Simulation summary

At the HSE06-D3(BJ)//r2SCAN+rVV10 level, the etch step Cl2(g) → Cl (on a further Si) + Cl (on a further Si), with the surface's Si-Si and Si-Si and Si-H parted (the first reaction of Cl2 near the Si-Si back bond of (*Si)2SiCl2; once the site has reacted with 1 HCl) on Si(111):H with one H per top Si (cell area 1.15 nm²) (remark: not checked against measurements) shows an adsorption energy before reaction (negative if bound) of -0.27 eV and a reaction energy (from the separated reactants to the product) of -0.97 eV. According to rev-vdW-DF2//r2SCAN+rVV10, the reaction C3H8(g) → CH(CH3)2* + H* (dissociative adsorption; CH(CH3)2 goes to the Ga atom and H to the N atom) at two bonded surface atoms (bare Ga and bare N) on clean GaN(10-10) surface (surface supercell of 1.32 nm²) (remark: not checked against measurements) has an adsorption energy before reaction (negative if bound) of -0.40 eV and a reaction energy (from the separated reactants to the product) of -1.59 eV. According to HSE06-D3(BJ)//r2SCAN+rVV10, the reaction Ge-H* + ZnEt2 → Ge-ZnEt* + C2H6 (ligand exchange on a hydrogen-ended surface) on H-terminated Ge(100)-(2×1) with one H per dimer atom (surface supercell of 1.28 nm²) (remark: not checked against measurements) has an adsorption energy before reaction (negative if bound) of -0.69 eV, a reaction energy (from the separated reactants to the separated products) of -1.44 eV, a reaction energy (from the separated reactants to the adsorbed products, before desorption) of -1.68 eV and a desorption energy of the gaseous product of 0.24 eV. According to ωB97M-V//r2SCAN+rVV10, the ligand transfer F* + SiCl2(CH3)2 → Cl* + SiFCl(CH3)2, which hands Cl to a top Sc atom (originally bonded to 5 F) on 5-fold site on the ScF3(100) surface (cell area 1.62 nm²) (remark: not checked against measurements) has an adsorption energy before reaction (negative if bound) of -0.98 eV, a reaction energy (from the separated reactants to the separated products) of -0.47 eV, a reaction energy (from the separated reactants to the adsorbed products, before desorption) of -1.13 eV and a desorption energy of the gaseous product of 0.67 eV. According to ωB97M-V//r2SCAN+rVV10, the reaction O-SiH2(NHtBu)* + H2O → O-SiH2(OH)* + tBuNH2 (co-reactant's ligand exchange; following O-H* + SiH2(NHtBu)2 → O-SiH2(NHtBu)* + tBuNH2; the grafted Si is bonded to one O of the surface) on amorphous SiO2 with 4.1 OH per nm² (1.45 nm² cell) (remark: not checked against measurements; one patch of a glass that a learned potential made) has an adsorption energy before reaction (negative if bound) of -0.43 eV and a reaction energy (from the separated reactants to the separated products) of -0.20 eV. According to HSE06-D3(BJ)//r2SCAN+rVV10, the reaction BH3(g) → BH2* + H* (dissociative adsorption) at the two atoms of one dimer (bare Ge and bare Ge) on clean Si(001)-(2×1) with its surface layer replaced by Ge (surface supercell of 2.36 nm²) (remark: not checked against measurements) has an adsorption energy before reaction (negative if bound) of -1.50 eV and a reaction energy (from the separated reactants to the product) of -1.47 eV. According to ωB97M-V//r2SCAN+rVV10, the reaction Mg(C5H5)2(g) + H* → MgC5H5* + C5H6(g) (exchange with a surface group; the molecule's C atom bonds to the surface group's H atom, and the rest of the molecule stays on the surface) at a surface P atom on GaP(001) 2×2 surface under H coverage (one H atom per surface dimer, 1.18 nm² supercell) (remark: not checked against measurements) has an adsorption energy before reaction (negative if bound) of -0.86 eV, a reaction energy (from the separated reactants to the separated products) of 0.13 eV, a reaction energy (from the separated reactants to the adsorbed products, before desorption) of -0.32 eV and a desorption energy of the gaseous product of 0.45 eV. According to RPBE//r2SCAN+rVV10, the reaction C2H4(g) → C2H4* (addition to dangling bonds; one C atom bonds to the bare site) at a bare C atom at a step's edge on otherwise H-covered 4H-SiC(0001) with bilayer steps (a neighbouring C bears H, 2.62 nm² cell) (remark: not checked against measurements) has an adsorption energy before reaction (negative if bound) of 0.13 eV and a reaction energy (from the separated reactants to the product) of 0.30 eV. At the rev-vdW-DF2//r2SCAN+rVV10 level, the reaction SiMe3(NMe2) → SiMe3* + NMe2* (dissociative adsorption) on bare Cu2O(111) (1.24 nm² cell) (remark: not checked against measurements; the reference surface relaxed to a lower form) shows an adsorption energy before reaction (negative if bound) of -1.41 eV, a reaction energy (from the separated reactants to the product) of -0.94 eV and a reaction energy (from the separated reactants to the product, at the best site found) of -1.18 eV. According to r2SCAN+rVV10, the reaction O-H* + AlCl3 → O-AlCl2* + HCl (first ligand exchange) on hydroxylated wurtzite ZnO(0001), with 5.6 bridging OH per nm² (1.08 nm² cell) (remark: not checked against measurements; a more strongly bound state lies off this path; the polar slab has an unscreened field) has an adsorption energy before reaction (negative if bound) of -3.76 eV. According to RPBE//r2SCAN+rVV10, the etch step (*NH)2(*O)Si(OH) + H2O(g) → (*NH)(*O)Si(OH)2 + *NH2 (H2O breaking the Si-N back bond) on a-Si2N2O with coverages of 1.7 nm⁻² for NH2, 3.4 nm⁻² for OH and 3.4 nm⁻² for NH (site: Si, initial bonds: O 1.62 Å, O 1.66 Å, N 1.70 Å, N 1.73 Å, bond broken: 1.73 Å, cell area: 1.18 nm²) (remark: not checked against measurements; one patch of a glass that a learned potential made; one site of one small amorphous model; the surface is metastable, as it has a lower form) has an adsorption energy before reaction (negative if bound) of -0.28 eV and a reaction energy (from the separated reactants to the product, at the best site found) of -0.27 eV. According to ωB97M-V//r2SCAN+rVV10, the reaction Mg(C5H5)2(g) + H* → MgC5H5* + C5H6(g) (exchange with a surface group; the molecule's C atom bonds to the surface group's H atom, and the rest of the molecule stays on the surface) at a surface Ga atom on H-passivated In0.25Ga0.75N(0001) (H coverage of 3/4 monolayer, surface supercell of 1.11 nm²) (remark: not checked against measurements; one random arrangement of the alloy) has an adsorption energy before reaction (negative if bound) of -1.11 eV, a reaction energy (from the separated reactants to the separated products) of 0.54 eV, a reaction energy (from the separated reactants to the adsorbed products, before desorption) of -0.37 eV and a desorption energy of the gaseous product of 0.91 eV. At the HSE06-D3(BJ)//r2SCAN+rVV10 level, the etch step (*N)2(*NH)Si(NH2) + HF(g) → (*N)2SiF(NH2)···*NH2 (HF adding across the Si-N back bond (to *NH)) on β-Si3N4 (0001) slab with 6.0 surface NH2 and 6.0 surface NH per square nanometer (cell area 1.50 nm²) (remark: not checked against measurements) shows an adsorption energy before reaction (negative if bound) of -0.72 eV and a reaction energy (from the separated reactants to the product) of 0.38 eV. At the ωB97M-V//r2SCAN+rVV10 level, the etch step Cl2(g) → Cl (on 1 O and 1 Ti) + Cl (on 1 Ti) (Cl2 breaking its Cl-Cl bond) on clean TiO2-terminated (001) surface of tetragonal SrTiO3 (cell area 1.21 nm²) (remark: not checked against measurements) shows an adsorption energy before reaction (negative if bound) of -0.31 eV and a reaction energy (from the separated reactants to the product) of -1.18 eV. According to RPBE//r2SCAN+rVV10, the etch step SF6(g) → 2 F (each on 2 Hf) + SF4 (on 1 O) (SF6 breaking its S-F bond) on bare m-HfO2(001) surface (cell area 1.06 nm²) (remark: not checked against measurements; the surface is metastable, as it has a lower form) has an adsorption energy before reaction (negative if bound) of 0.40 eV and a reaction energy (from the separated reactants to the product) of -2.21 eV. According to RPBE//r2SCAN+rVV10, the etch step *Ti + *OH + HCl(g) → *Ti-Cl + H2O(g) (HCl turning OH into H2O) on TiN(111), with a full layer of O in the places of the next N, and H on one O in three (cell area 0.93 nm²) (remark: not checked against measurements) has an adsorption energy before reaction (negative if bound) of -0.17 eV and a reaction energy (from the separated reactants to the separated products, at the best site found) of 0.10 eV. According to rev-vdW-DF2//r2SCAN+rVV10, the etch step Cl2(g) → Cl (on 1 O) + Cl (on 1 Ti) (Cl2 breaking its Cl-Cl bond) on bare (110) surface of rutile TiO2 (cell area 1.15 nm²) (remark: not checked against measurements; sensitive to the slab's thickness) has an adsorption energy before reaction (negative if bound) of -0.47 eV and a reaction energy (from the separated reactants to the product) of -0.56 eV. At the HSE06-D3(BJ)//r2SCAN+rVV10 level, the ligand transfer F* + Si(CH3)4 → CH3* + SiF(CH3)3, which hands CH3 to a top In atom (originally bonded to 6 F) on (01-12) InF3 (cell area 1.17 nm²) (remark: not checked against measurements) shows an adsorption energy before reaction (negative if bound) of -0.43 eV, a reaction energy (from the separated reactants to the separated products) of -0.09 eV, a reaction energy (from the separated reactants to the adsorbed products, before desorption) of -1.07 eV and a desorption energy of the gaseous product of 0.98 eV. At the ωB97M-V//r2SCAN+rVV10 level, the reaction O-H* + HfBr4 → O-HfBr3* + HBr (first ligand exchange) on hydroxylated α-Al2O3(0001), with 15.3 bridging OH per nm² (1.37 nm² cell) (remark: not checked against measurements) shows an adsorption energy before reaction (negative if bound) of -2.96 eV, a reaction energy (from the separated reactants to the separated products) of -1.82 eV, a reaction energy (from the separated reactants to the separated products, at the best site found) of -2.15 eV, a reaction energy (from the separated reactants to the adsorbed products, before desorption) of -2.22 eV and a desorption energy of the gaseous product of 0.40 eV. According to HSE06-D3(BJ)//r2SCAN+rVV10, the reaction B2H6(g) → BH3* + BH3(g) (dissociative adsorption) at the two atoms of one dimer (bare Si and bare Si) on otherwise H-covered Si(001)-2×1, with one Sb atom just under the site (2.36 nm² cell) (remark: not checked against measurements) has an adsorption energy before reaction (negative if bound) of -0.31 eV and a reaction energy (from the separated reactants to the separated products) of 1.05 eV. At the RPBE//r2SCAN+rVV10 level, the etch step *Ga + *OH + HF(g) → *Ga-F + H2O(g) (HF turning OH into H2O, with its F going to Ga) on amorphous InGaZnO4 (6.9 OH/nm²) (cell area 1.16 nm²) (remark: not checked against measurements; one patch of a glass that a learned potential made; the surface is metastable, as it has a lower form) shows an adsorption energy before reaction (negative if bound) of -0.44 eV, a reaction energy (from the separated reactants to the separated products) of -0.53 eV, a reaction energy (from the separated reactants to the separated products, at the best site found) of -0.43 eV, a reaction energy (from the separated reactants to the adsorbed products, before desorption) of -0.63 eV and a desorption energy of the gaseous product of 0.10 eV. At the RPBE//r2SCAN+rVV10 level, the reaction O-H* + In(NMe2)3 → O-In(NMe2)2* + HNMe2 (first ligand exchange) on bixbyite In2O3(111) ALD starting surface with 3.4 bridging hydroxyls (OH) per nm² (surface supercell of 1.78 nm²) (remark: not checked against measurements) shows an adsorption energy before reaction (negative if bound) of -0.13 eV and a reaction energy (from the separated reactants to the separated products, at the best site found) of -0.68 eV. According to RPBE//r2SCAN+rVV10, the ligand transfer F* + TiCl4 → Cl* + TiFCl3, which hands Cl to a top Al atom (originally bonded to 6 F) on α-AlF3(01-12) at its sixfold site (1.92 nm² cell) (remark: not checked against measurements) has an adsorption energy before reaction (negative if bound) of 0.08 eV, a reaction energy (from the separated reactants to the separated products) of 0.17 eV, a reaction energy (from the separated reactants to the adsorbed products, before desorption) of 0.24 eV and a desorption energy of the gaseous product of -0.07 eV. At the RPBE//r2SCAN+rVV10 level, the reaction B2H6(g) → BH3* + BH3(g) (dissociative adsorption) at the two atoms of one dimer (bare Si and bare Si) on otherwise H-covered Si0.75Ge0.25(001)-2×1, strained to the lattice of Si (−1.0%) (2.36 nm² cell) (remark: not checked against measurements; one random arrangement of the alloy) shows an adsorption energy before reaction (negative if bound) of 0.24 eV and a reaction energy (from the separated reactants to the separated products) of 0.22 eV. At the HSE06-D3(BJ)//r2SCAN+rVV10 level, the ligand transfer F* + AlCl(CH3)2 → Cl* + AlF(CH3)2, which hands Cl to a top Ca atom (originally bonded to 7 F) on (111) CaF2 (cell area 1.52 nm²) (remark: not checked against measurements) shows an adsorption energy before reaction (negative if bound) of -1.92 eV, a reaction energy (from the separated reactants to the separated products) of -0.47 eV, a reaction energy (from the separated reactants to the adsorbed products, before desorption) of -2.41 eV and a desorption energy of the gaseous product of 1.93 eV. At the HSE06-D3(BJ)//r2SCAN+rVV10 level, the ligand transfer F* + SiHCl(CH3)2 → Cl* + SiHF(CH3)2, which hands Cl to a top La atom (originally bonded to 9 F) on (0001) LaF3 (cell area 1.33 nm²) (remark: not checked against measurements) shows an adsorption energy before reaction (negative if bound) of -0.67 eV, a reaction energy (from the separated reactants to the separated products) of -0.52 eV and a reaction energy (from the separated reactants to the adsorbed products, before desorption) of -0.36 eV. According to ωB97M-V//r2SCAN+rVV10, the ligand transfer F* + Si(CH3)4 → CH3* + SiF(CH3)3, which hands CH3 to a top Ga atom (originally bonded to 5 F) on 5-fold site on the GaF3(01-12) surface (cell area 2.01 nm²) (remark: not checked against measurements) has an adsorption energy before reaction (negative if bound) of -0.99 eV, a reaction energy (from the separated reactants to the separated products) of -0.12 eV, a reaction energy (from the separated reactants to the adsorbed products, before desorption) of -1.63 eV and a desorption energy of the gaseous product of 1.51 eV.